Computed values

Task: estimate the transition-state theory on r²SCAN+rVV10 result for the reaction OH* + toluidine → C7H8N* + H2O (toluidine = p-toluidine) on a-HfO2 with an OH site density of 6.7 sites/nm² (supercell area 1.19 nm², p_gas = 10 Pa) (remark: this method missed its lab check on sticking probabilities; one patch of a glass that a learned potential made).
Answer: decadic logarithm of the reverse reaction rate constant, k in s⁻¹, at 250 °C 12.9 and log10 of the fraction of impinging molecules that react at 250 °C -6.6